First-principles data

orthorhombic Ga₅Pd₅Sr₂ (Pmmm) by r²SCAN → electrons per atom (filled shells, Pd 4d) 9.4, band centre from the Fermi level (filled shells, Pd 4d) -3.17 eV, electrons per atom (filled shells, Ga 4s) 1.2, band centre from the Fermi level (filled shells, Ga 4s) -6.69 eV, electrons per atom (filled shells, Ga 4p) 2.3, band centre from the Fermi level (filled shells, Ga 4p) -3.15 eV